Computed values

DFT (PBEsol) predicts that ordered Ga0.2Al0.8Sb0.2As0.8 in Imm2 has an electron effective mass of 0.33 m0.
SevenNet-l3i5 (machine-learned potential) predicts that CoTa in Pmma has a ΔHf of -0.2 eV per atom.